Simulation summary

We ran r2SCAN on Ga-site Pt in corundum-type Ga2O3 (remark: this charge state isn't settled) and found that its distance from the Pt atom to its nearest neighbour, O (charge +3) is 1.95 Å, its displacement of the Pt atom from the lattice site (charge +3) is 0.17 Å, its distance from the Pt atom to its nearest neighbour, O (charge 0) is 2.03 Å and its displacement of the Pt atom from the lattice site (charge 0) is 0.08 Å.
We ran HSE06 on Zr-site Pt in ZrO2 (space group Pca2_1) and found that its distance from the Pt atom to its nearest neighbour, O (charge +2) is 1.83 Å, its displacement of the Pt atom from the lattice site (charge +2) is 0.37 Å, its distance from the Pt atom to its nearest neighbour, O (charge +1) is 1.92 Å, its displacement of the Pt atom from the lattice site (charge +1) is 0.36 Å, its distance from the Pt atom to its nearest neighbour, O (charge 0) is 1.98 Å and its displacement of the Pt atom from the lattice site (charge 0) is 0.36 Å.
We ran DD-RSH-CAM on interstitial Pt in ZnInGaO4 (space group R3m) (remark: this charge state isn't settled) and found that its distance from the Pt atom to its nearest neighbour, O (charge +4) is 1.98 Å and its distance from the Pt atom to its nearest neighbour, O (charge +2) is 1.98 Å.